DFT results

Formula, Space group, Theory, net spin moment [μB/atom]
InSbO4, I41md, HSE06, 0.00